SnOS (P213) | PBEsol | lattice constant a: 5.728 Å | density: 5.894 g/cm³ | mean distance to the nearest neighbour: 2.296 Å | shortest distance between two atoms: 2.115 Å; vs experimental value: SnOS (phase not stated): density 5.31 g/cm³ (experimental, not X-ray)